Computed values

Formula	Space group	Theory	Enthalpy of formation [eV/atom]	measured
Ta4CN3	Pmm2, orthorhombic	LAK	-1.0	-
aluminium nitride (AlN)	P63/mmc, hexagonal	N12	-1.0	AlN (hexagonal, P63mc): formation enthalpy -318.6 kJ/mol
ordered Cd0.75Zn0.25S	R3m, rhombohedral	PBEsol	-0.7	-
In5N2PSbAs	Cm	N12	0.2	-